First-principles data

Crystal & Symmetry & System & Theory & Remark & Result & experiment \\
\hline
CsGe & C2/c & - & r2SCAN & - & density ρ 4.17 g cm⁻³; energy relative to the most stable decomposition products 10 meV atom⁻¹; cohesive energy (E$_{coh}$) 2.59 eV atom⁻¹ & CsGe (cubic, P-43n): density = 4.28 g/cm³ \\
AlInRaTe$_{4}$ & I$\bar{4}$ & - & HSE06+D3 & - & calculated bandgap 2.05 eV & - \\
HfOsB & Pnma & - & r2SCAN & - & total magnetic moment per atom 0.00 μ_B/atom & - \\
CuLa$_{2}$RbS$_{6}$ & C2/m & - & HSE06 & - & calculated bandgap 1.55 eV & - \\
AsMnNi & Pnma & double counting: fixed, kelvin: 600 & PBEsol+DMFT at 600 K with a fixed double counting, paramagnetic & - & energy gap from paramagnetic DMFT 0.0 eV; maximum single-axis long-lived local moment of the paramagnetic phase from DMFT 3.7 μ_B; largest equal-time local moment ⟨m_z²⟩^(1/2) from dynamical mean-field theory (DMFT) 3.80 μ_B & - \\
BaFe2O4 & P-31m & transition: Néel & r2SCAN+U fit to orders & - & Weiss temperature θ from a fit to spin-configuration energies -1336 K; spin-wave bandwidth from exchange constants fitted to magnetic orderings 136 meV; magnon velocity from energy mapping 37.2 km s⁻¹ & - \\
Ba$_{4}$CoNbO$_{8}$ & Cmmm & - & r2SCAN & - & maximum atomic magnetic moment μ$_{max}$ 2.88 μ_B; μ$_{0M}$ 0.00 T; magnetic energy difference ΔE = E$_{other}$ − E$_{FM}$ (lowest-energy other order) -20 meV per magnetic atom & - \\
rhombohedral CsGeCl3 & R3m & - & rev-vdW-DF2 & - & V/N 31.0 Å³/atom & - \\
IrMnRuSb & F$\bar{4}$3m & - & r2SCAN & - & V/N 15.3 Å³/atom & - \\
BeNi$_{4}$Si & P4/mmm & - & r2SCAN & - & density ρ 7.65 g cm⁻³; energy relative to the most stable decomposition products 18 meV atom⁻¹; cohesive energy (E$_{coh}$) 4.94 eV atom⁻¹; total density of states (TDOS) at E$_{F}$ 0.42 per eV per atom & - \\
As$_{3}$LiMn$_{3}$Na & R3m & - & r2SCAN & the magnetic order is undecided & maximum atomic magnetic moment μ$_{max}$ 4.06 μ_B; μ$_{0M}$ 0.00 T; absolute spin polarisation at the Fermi level 0.0 %; magnetic energy difference ΔE = E$_{other}$ − E$_{FM}$ (lowest-energy other order) -175 meV per magnetic atom & - \\
Ba$_{2}$Bi$_{6}$Sc & Fm$\bar{3}$m & - & r2SCAN+rVV10 & - & maximum atomic magnetic moment μ$_{max}$ 0.23 μ_B; μ$_{0M}$ 0.02 T; absolute spin polarisation at the Fermi level 5 %; magnetic energy difference ΔE = E$_{other}$ − E$_{FM}$ (lowest-energy other order) 9 meV per magnetic atom & - \\
AsF$_{6}$Li$_{3}$ & C2/m & - & a learned potential, on a structure that the potential relaxed and DFT didn't & - & volume after relaxation with a machine-learning interatomic potential instead of DFT 11.30 Å³/atom; formation energy from a machine-learning potential on its own relaxed structure without DFT relaxation -2.789 eV atom⁻¹; MLIP energy above competing phases (MLIP-relaxed structure, no DFT relaxation) 44 meV atom⁻¹ & - \\
Co$_{2}$H$_{3}$Mn & Immm & - & r2SCAN & - & E$_{f}$ 0.04 eV atom⁻¹ & - \\
B$_{2}$F$_{2}$Li$_{2}$O$_{3}$ & P321 & - & rev-vdW-DF2 & - & density ρ 2.01 g cm⁻³; energy relative to the most stable decomposition products 163 meV atom⁻¹ & - \\
SrBe2N2 & I4/mcm & - & PBE & - & elastic shear modulus 68 GPa; Young's modulus E 167 GPa & - \\